Calculated properties

[PBEsol] H adatom on Ru(10-10): shortest adatom–Ru bond length at the global-minimum site = 1.86 Å, had at the global-minimum site (zero at the clean surface's outermost atom) = 0.92 Å, q_Bader at the most stable adsorption site = -0.23 e, adatom spin moment magnitude (Hirshfeld) at the preferred adsorption site = 0.00 Bohr magnetons
[rev-vdW-DF2] a single In adatom on bare RuAl(110): shortest adatom–Ru bond length at the global-minimum site = 2.71 Å, had at the global-minimum site (zero at the clean surface's outermost atom) = 2.23 Å, q_Bader at the most stable adsorption site = 0.30 e, adatom spin moment magnitude (Hirshfeld) at the preferred adsorption site = 0.00 Bohr magnetons
[PBEsol] isolated W adatom on Cu(111) with 25% Ru in the top layer (remark: the adatom is metastable, as it's lower once it enters or rearranges the surface; the added element's arrangement is assumed): shortest adatom–Ru bond length at the global-minimum site = 2.14 Å, had at the global-minimum site (zero at the clean surface's outermost atom) = 1.75 Å, q_Bader at the most stable adsorption site = 0.44 e, adatom spin moment magnitude (Hirshfeld) at the preferred adsorption site = 0.89 Bohr magnetons
[r2SCAN+rVV10] single W adatom on Ru(1 ML, pseudomorphic)/Mo(110) (remark: the added element's arrangement is assumed): dTS(ad–Ru), shortest, lowest-barrier hop = 2.36 Å, Δz from the clean surface's topmost atom, at the saddle point of the hop with the lowest activation energy = 1.09 Å, Bader charge in the transition state (TS) of the easiest hop = 0.46 e, abs(μ_spin) on the adatom (Hirshfeld, easiest-hop saddle) = 0.00 Bohr magnetons